Computed values

Within GAM, Ta6HgAu (P4/mmm, No. 123) is found to have a DOS near E_F (about ±0.4 eV) of 0.798 states/eV per atom. Within r2SCAN meta-GGA, RhSn2 (Cmce, No. 64) (+2% (010) biaxial strain) is found to have a DOS near E_F (about ±0.4 eV) of 0.359 states/eV per atom, a strain-induced change in total energy of 9.943 meV atom⁻¹ and an average in-plane stress (tensile positive) of 3.733 GPa. Within HISS, C10H6In2F4N4 (C2/m, No. 12) is found to have a CBM effective mass of 1.26 m₀. TaTi3P2 (I4mm, No. 107) was studied in r2SCAN meta-GGA, where its volumetric mass density equals 7.252 g/cm3, its nearest-neighbor distance averaged over all atoms equals 2.536 Å, its a-axis lattice constant equals 3.595 Å, its unit-cell parameter c equals 13.69 Å and its average Ta-site bond length (5 nearest neighbors) equals 2.594 Å. Mg2Co2Sn (P4/mbm, No. 127) was studied in DFT-LDA, where its magnetic moment equals 0.2 Bohr magnetons per atom. AuVS2 (R-3m, No. 166) (at 5 GPa) was studied in AM05, where its DOS near E_F (about ±0.2 eV) equals 0.466 states/eV per atom and its Fermi velocity averaged over the Fermi surface equals 3.658 10⁵ m/s. Within DFT (PBEsol), ScHfGa (P4/nmm, No. 129) is found to have a DOS near E_F (about ±0.2 eV) of 0.792 states/eV per atom. ordered Rb0.5Na2.5As (Immm, No. 71) (+0.5% (010) biaxial strain) was studied in DFT (PBEsol), where its strain-induced change in total energy equals 0.015 meV atom⁻¹ and its average in-plane stress (tensile positive) equals 0.169 GPa.